DFT results

With transition-state theory on RPBE//r2SCAN+rVV10, we obtain for the reaction Ge2H5* → GeH2* + GeH3* (decomposition of an adsorbed fragment; the group's GeH3 moves to a surface Ge atom that is three or more bonds from its site, and its Ge atom bonds to a surface Ge atom that is bonded to its site) at the two atoms of one dimer (Ge-Ge2H5 and Ge-H) on otherwise clean Si(001)-(2×1) with all first-layer atoms being Ge (2.36 nm² cell) (remark: r2SCAN+rVV10 missed its lab check on barriers; a lower path may exist; other bonds change too; the reference surface relaxed to a lower form) a base-10 logarithm of the barrier-crossing rate constant in s⁻¹ at 400 °C of -1.4.
Calculations on the reaction N-H* + Al(OiPr)3 → N-Al(OiPr)2* + iPrOH (first ligand exchange) on β-Si₃N₄(0001) slab with 6.0 NH₂ and 6.0 NH surface sites per nm² (1.50 nm² cell) with transition-state theory on RPBE//r2SCAN+rVV10 (remark: r2SCAN+rVV10 missed its lab check on barriers) yield a log10 of the rate constant (s⁻¹) for reaction from the adsorbed state at 100 °C of -1.3, a log10 of the rate constant (s⁻¹) for reaction from the adsorbed state at 200 °C of 1.8, a log10 of the rate constant (s⁻¹) for reaction from the adsorbed state at 300 °C of 3.7 and a log10 of the rate constant (s⁻¹) for reaction from the adsorbed state at 400 °C of 5.2.
With transition-state theory on ωB97M-V//r2SCAN+rVV10, we obtain for the ligand transfer F* + AlH(CH3)2 → H* + AlF(CH3)2, which hands H to a top Hf atom (originally bonded to 6 F) on a-HfF₄ (1.39 nm² cell) (remark: r2SCAN+rVV10 missed its lab check on barriers; a lower path may exist; one site of one small amorphous model; the barrier may be largely the molecule's release from another site; the products lie above the transition state) a log10 of the rate constant (s⁻¹) from the adsorbed state at 150 °C of -0.2, a log10 of the rate constant (s⁻¹) from the adsorbed state at 250 °C of 2.1 and a log10 of the rate constant (s⁻¹) from the adsorbed state at 350 °C of 3.8.
Calculations on the etch step (*Si)SiF3 + Br(g) → *Si• + SiBrF3(g) (Br• breaking the last Si-Si back bond; once the site has reacted with 2 F2) on Si(111), with one F on each top Si atom (1.15 nm² cell) with transition-state theory on HSE06-D3(BJ)//r2SCAN+rVV10 (remark: this method missed its lab check on barriers; an adsorbed atom starts beneath the surface; its electronic state is in doubt; semilocal DFT tends to lower or remove radicals' barriers) yield a log10 of the rate constant (s⁻¹) from the adsorbed state at 25 °C of 3.8.
Calculations on the reaction O-SiH2Me* + NH3 → O-SiHMe(NH2)* + H2 (co-reactant's ligand exchange; following O-H* + SiH3Me → O-SiH2Me* + H2; the grafted Si is bonded to one O of the surface) on α-cristobalite SiO₂(101) with a single-silanol surface concentration of 4.9 × 10¹⁴ cm⁻² (1.63 nm² cell) with transition-state theory on r2SCAN+rVV10 (remark: this method missed its lab check on barriers; a higher saddle may lie on the way) yield a log10 of the rate constant (s⁻¹) for reaction from the adsorbed state at 300 °C of -0.2 and a log10 of the rate constant (s⁻¹) for reaction from the adsorbed state at 400 °C of 1.4.
With transition-state theory on HSE06-D3(BJ)//r2SCAN+rVV10, we obtain for the reaction Ga(C2H5)3(g) + H* → Ga(C2H5)2* + C2H6(g) (exchange with a surface group; the molecule's C atom bonds to the surface group's H atom, and the rest of the molecule stays on the surface) at a surface N atom on H-terminated InN(0001̄) (H on three top atoms in four, 1.30 nm² cell) (remark: not checked against measurements) a log10 of the rate constant in s⁻¹ from the adsorbed state at 400 °C of 2.6, a log10 of the rate constant in s⁻¹ from the adsorbed state at 550 °C of 4.6 and a log10 of the rate constant in s⁻¹ from the adsorbed state at 700 °C of 5.9.
With transition-state theory on RPBE//r2SCAN+rVV10, we obtain for the reaction CH3* + H* → CH4(g) (recombinative desorption) at two top atoms that face each other across a trough (Ga-CH3 and P-H) on otherwise clean GaP(110) surface (1.25 nm² cell) (remark: r2SCAN+rVV10 missed its lab check on barriers) a common logarithm of the barrier-crossing rate coefficient in s⁻¹ at 400 °C of 2.5, a common logarithm of the barrier-crossing rate coefficient in s⁻¹ at 550 °C of 4.2 and a common logarithm of the barrier-crossing rate coefficient in s⁻¹ at 700 °C of 5.4.
Calculations on the ligand transfer F* + GaCl3 → Cl* + GaFCl2, which hands Cl to a top Zr atom (originally bonded to 6 F) on ZrF₄(100) in the β phase (1.54 nm² cell) with transition-state theory on HSE06-D3(BJ)//r2SCAN+rVV10 (remark: r2SCAN+rVV10 missed its lab check on barriers; a higher saddle may lie on the way; the products lie above the transition state) yield a log10 of the rate constant (s⁻¹) from the adsorbed state at 150 °C of 5.8, a log10 of the rate constant (s⁻¹) from the adsorbed state at 250 °C of 7.0 and a log10 of the rate constant (s⁻¹) from the adsorbed state at 350 °C of 7.8.